Calculations on gaseous Ru(OMe)3 (name: trimethoxoruthenium) with binary-encounter-Bethe (BEB) theory on G0W0 levels//ωB97X-D3(BJ) (remark: not checked against measurements) yield a rate coefficient for ionization by electron impact (Maxwell–Boltzmann distribution, k_BT_e = 2 eV) of 8e-16 m³/s, a rate coefficient for ionization by electron impact (Maxwell–Boltzmann distribution, k_BT_e = 3 eV) of 5.4e-15 m³/s, a rate coefficient for ionization by electron impact (Maxwell–Boltzmann distribution, k_BT_e = 5 eV) of 3.1e-14 m³/s and a rate coefficient for ionization by electron impact (Maxwell–Boltzmann distribution, k_BT_e = 10 eV) of 1.5e-13 m³/s.
With PBEsol (partly with r2SCAN force constants) + T-matrix and Boltzmann transport, we obtain for a La$_{\mathrm{B}}$ center in cubic boron phosphide (defect charge +1, spin moment 1 μ$_{B}$, off-site La configuration, n$_{def}$ = 1×10²⁰ cm⁻³, scattering by free carriers excluded) (remark: the same calculation in r2SCAN missed its lab check on dopants that give free carriers; leaves out scattering by the defect's spin or reorientation; rough, as its electronic state depends on the k-points; sensitive to a small gap between the defect's levels) a LTC at 300 K with the defect modelled solely by its mass difference ΔM of 132 W/(m·K) and a phonon thermal conductivity at 300 K with defect-induced force-constant changes but no mass difference of 133 W/(m·K).
With r2SCAN, we obtain for P bound to the Si vacancy in ZrSi$_{2}$ (zirconium disilicide) [Cmcm, no. 63] (lowest-energy Si site, P coordinated by 2 Si and 6 Zr) (remark: not checked against measurements) an E$_{b}$ of interstitial P to the vacancy (no ZPE, E$_{b}$ > 0 for attraction) of 3.91 eV and an E$_{b}$ of interstitial P to the vacancy (with ZPE, E$_{b}$ > 0 for attraction) of 3.90 eV.
With r2SCAN, we obtain for an O atom (bonded to 1 In, 1 Ga and 2 Zn; 3.44 Å from the defect) at an O vacancy with one H 4.3 Å away (charge +1; as H on metal; the missing O was bonded to 2 In and 1 Ga; the metals nearest to the vacant site are Ga at 1.9 Å, In at 2.4 Å, In at 2.9 Å, Zn at 3.3 Å and Zn at 4.0 Å) in reduced-density amorphous InGaZnO$_{4}$ (ρ = 4.75 g cm⁻³) (remark: such values missed their lab check; a learned potential made the glass) a ¹⁷O quadrupole coupling constant (C_Q) of -1.68 MHz and an EFG asymmetry parameter η of 0.47.
Calculations on the bond-breaking step that turns adsorbed CH$_{3}$F into adsorbed CH$_{3}$ plus fluorine adatom on Co/Si-terminated CoSi$_{2}$(110) with optB88-vdW//rev-vdW-DF2 (remark: the same calculation in rev-vdW-DF2 missed its lab check) yield an energy barrier for the surface reaction from the adsorbed initial state of 0.83 eV and an apparent activation energy relative to the gas-phase reactant of 0.50 eV.
Calculations on an Ag$_{\mathrm{Hf}}$ center in HfZrO$_{4}$ (HZO) [Pc, no. 7] (overall spin moment 1 μB when the defect charge is -2, 0 μB when it is -3) with HSE06 yield a ΔQ (-2/-3) of 2.02 amu^½ Å and a maximum atomic displacement between charge states -2 and -3 of 0.17 Å.
Calculations on a single Ta adatom at a B step (with a triangular microfacet) of Ir(111) with RPBE (remark: the same calculation in r2SCAN+rVV10 missed its lab check on barriers) yield an activation energy for adatom hopping on the upper terrace of 0.537 eV, a migration barrier along the step bottom, by hopping of 0.780 eV, a step-edge crossing barrier for a downward hop, referenced to the adatom at the upper edge of 0.942 eV, an Ehrlich–Schwoebel barrier for hopping (step-descent saddle energy minus terrace saddle energy) of 0.507 eV, an activation energy for step descent via the exchange mechanism, starting at the upper edge of 0.426 eV and an ES barrier for descent by exchange, E$_{saddle}$(step) − E$_{saddle}$(terrace) of -0.009 eV.
With LDA, we obtain for hafnium-doped, cation-deficient AlN, hexagonal BN-like polymorph with planarity enforced, 6.25% dopant and 2.08% compensating vacancies on cation sites (lattice-matched in plane to wurtzite (0001), biaxially strained by 0%, one SQS supercell (Al$_{44}$Hf$_{3}$N$_{48}$)) (remark: not checked against measurements) an energy relative to the wz film of 323.2 meV per formula unit.
Calculations on the reaction O-H* + Al(OMe)3 → O-Al(OMe)2* + MeOH (first ligand exchange) on low-cristobalite SiO$_{2}$(101) carrying 4.9 single (Q³) SiOH groups per 100 Å² (periodic cell with a 1.63 nm² cross section) with rev-vdW-DF2//r2SCAN+rVV10 (remark: r2SCAN+rVV10 missed its lab check on barriers) yield a transition-state energy above the adsorbed reactants of 0.17 eV, a TS energy relative to isolated reactants of -1.60 eV, a ΔE‡_rev (adsorbed products → TS) of 0.89 eV and an effective activation barrier E$_{eff}$ (maximum height of any state above any preceding state, desorption included) of 1.08 eV.
With r2SCAN on HSE06 geometries, we obtain for Ca$_{\mathrm{Al}}$–Zn$_{\mathrm{Al}}$ in AlN (aluminum nitride) (charge 0, spin 1, about C1 symmetry, nucleus: N with 2 Al at 1.86 Å, 1 Zn at 2.04 Å and 1 Ca at 2.20 Å, 3.8 Å from the atom with the most spin) (remark: in a test radical the isotropic part was over 25% off the all-electron value) a ¹⁴N isotropic hyperfine coupling constant of 20.2 MHz and a ¹⁴N anisotropic hyperfine constant b (A∥ = a + 2b) of 15.6 MHz.
With PBEsol on HSE06 geometries, we obtain for N$_{\mathrm{C}}$–Va$_{\mathrm{Si}}$ in zinc-blende silicon carbide (3C polytype, charge -1, spin 1, about C3v symmetry, nucleus: C with 4 Si at 1.87 to 1.91 Å, 2.97 Å from the atom with the most spin, mean of 3 alike) an A$_{iso}$(¹³C) of 5.45 MHz, an anisotropic ¹³C HFC A$_{aniso}$ (A∥ = A$_{iso}$ + 2A_aniso) of 1.52 MHz and a Voronoi spin population of the atom of 0.028 electrons.
Calculations on a C atom (in CH2O; bonded to 2 H and O, and to Al of the surface) of the adsorbed product of the step OMe* → H2C=O* + H* (earlier: OMe is adsorbed alone) on adsorbate-free Al(111) (at a coverage of 0.91/nm²) with r2SCAN ΔSCF on r2SCAN+rVV10 geometries (remark: its lab check passed, but had no case like this; the product may have lower forms) yield a BE(C 1s) relative to the Fermi edge with single-line experimental calibration of 284.86 eV.
Calculations on the reaction Al(NMe3)* + NMe3(g) → Al(NMe3)2* at a top Al atom (originally bonded to 6 F) on 6-fold site of α-AlF$_{3}$(01$\bar{1}$2) (lateral cell area of 1.92 nm²) with ωB97M-V//r2SCAN+rVV10 (remark: not checked against measurements; a state may be metastable) yield a ligand uptake energy (negative = exothermic) of 0.25 eV.
With HSE06, we obtain for a C$_{\mathrm{i}}$ center in β-gallium oxide [C2/m, no. 12] (charge +1, spin 1/2, about C1 symmetry, nucleus: Ga with 6 O at 1.92 to 2.07 Å, 2.68 Å from the atom with the most spin) (remark: this charge is never the stable one) a ⁶⁹Ga quadrupolar coupling constant C$_{Q}$ of -13.6 MHz, an EFG asymmetry parameter η of 0.65, a Voronoi spin population of the atom of 0.013 electrons, a s-projected spin magnetization within the atom's PAW sphere of 0.010 electrons, a site-projected net spin of p character (PAW sphere) of 0.007 electrons and a N$_{d}$↑ − N$_{d}$↓ in the atom's PAW sphere of 0.002 electrons.
With r2SCAN, we obtain for a Pt$_{\mathrm{Sn}}$ center in rutile tin dioxide [P4$_{2}$/mnm, no. 136] (lowest-energy configuration for each charge state) (remark: not checked against measurements) a relaxation volume ΔV$_{rel}$ of the +1 charge state, Fermi energy at the valence band edge of -4.4 Å^3 and a charge-state +1 relaxation volume, Fermi level pinned to the conduction band edge of 4.2 Å^3.
Calculations on an In atom (bonded to 5 O at 2.09 to 2.22 Å) (the lower in coupling of 2 such) in amorphous In-Zn oxide (In:Zn = 1:2) (defect-free, quenched sample 7) with r2SCAN (remark: such values missed their lab check, which had only other elements; a learned potential made the glass) yield an indium-115 quadrupolar coupling C_Q of 161 MHz and an EFG asymmetry parameter η of 0.27.
With HSE06 on r2SCAN+rVV10 geometries, we obtain for antipolar orthorhombic (Pbca) ZrO$_{2}$ co-doped with 12.5 cat.% Y and 6.25 cat.% W (fully relaxed, single Zr$_{26}$Y$_{4}$W$_{2}$O$_{64}$ SQS) (remark: not checked against measurements) a theoretical bandgap energy (counting any defect levels) of 3.86 eV.
Calculations on a Ga atom (bonded to 3 N at 1.92 to 1.95 Å and 1 O at 1.97 Å; 4.0 Å from the defect's centre; 0.9 Å into the GaN from the interface at the Ga face (0001) of GaN) at an O vacancy (charge +2; 2.5 Å into the amorphous HfO2 from the interface at the Ga face (0001) of GaN) in a stack of HfO$_{2}$/GaN(0001) stack with r2SCAN ΔSCF on HSE06 geometries (remark: atoms' shifts narrowly missed their lab check; one small model of the interface) yield a Ga 2p core-level shift relative to the mean binding energy inside defect-free GaN of 0.69 eV.
With r2SCAN+rVV10, we obtain for Nb substitutional at the In site of freestanding single-layer InSe a q at E$_{F}$ = E$_{VBM}$ + E$_{g}$/2 of 0.00 e.
Calculations on a neutral S atom on N's site in clean (11$\bar{2}$0) AlN (periodic cell with a 1.07 nm² cross section) with r2SCAN+rVV10 (remark: its k-points omit Γ, so the gap may be too wide; the reference has a trapped carrier, so it depends on that one's depth) yield a slab HOMO vs. E$_{vac}$ with sulfur in the top atomic layer of -3.56 eV, an E$_{LUMO}$ − E$_{vac}$ of the slab with S in the topmost atomic layer of -2.49 eV, an energy of the highest occupied slab level, S in the second atomic layer, vacuum-referenced of -4.04 eV and a lowest empty level of the slab with S in the second atomic layer, with respect to the vacuum level of -2.44 eV.
Calculations on an O atom (bonded to 2 Ga and 1 Zn; 3.43 Å from the defect) at interstitial H (charge -1; as a hydroxyl; nearest metals Ga at 2.2 Å, Zn at 2.5 Å, Ga at 2.5 Å, Ga at 2.7 Å and Ga at 3.1 Å) in amorphous Ga-Zn oxide (Ga:Zn = 5:1) with HSE06 on r2SCAN geometries (remark: such values missed their lab check; a learned potential made the glass; metals trap two of the electrons; includes a lasting rearrangement of the glass) yield a ¹⁷O quadrupole coupling constant (C_Q) of 5.60 MHz.
Calculations on the reaction B-O + CH3OH → B-OCH3 + H-O of one molecule with one B-O bond in borophosphosilicate glass with a 3:2:14 molar ratio of boron to phosphorus to silicon (model composition Si$_{28}$B$_{6}$P$_{4}$O$_{75}$) (at one 1.36 Å bond picked as typical, with the attacked B bonded to 3 O, and the leaving O to 1 B and 1 Si at an angle of 139° to the bond, before the molecule comes) with r2SCAN+rVV10 (remark: the glass is a bond-switching model) yield a Bader charge on B at the site of attack of 2.43 e and a Bader effective charge of the departing O atom of -1.63 e.
Calculations on the gas-phase reaction WH$_{2}$Cl$_{4}$ + H$_{2}$ → WH$_{3}$Cl$_{3}$ + HCl with ωB97X-D3(BJ) yield a first reactant's reacting W–Cl bond length of 2.29 Å, a Mayer bond order of the first reactant's reacting tungsten–chlorine bond of 1.09, a Hirshfeld partial charge on the W atom of the first reactant of 0.48 e, a second-reactant H-H bond length for the bond that reacts of 0.76 Å and a MBO of the reacting H–H bond in reactant 2 of 1.00.
Calculations on an O atom (bonded to 4 In and 1 Zn; 3.48 Å from the defect) at interstitial H (charge +1; as a hydroxyl; nearest metals In at 2.6 Å, In at 2.6 Å, In at 2.6 Å, In at 2.7 Å and Zn at 2.8 Å) in amorphous In-Zn oxide (In:Zn = 2:1) with r2SCAN (remark: such values missed their lab check; a learned potential made the glass; includes a lasting rearrangement of the glass) yield a ¹⁷O quadrupole coupling constant (C_Q) of -1.84 MHz and an EFG asymmetry parameter η of 0.42.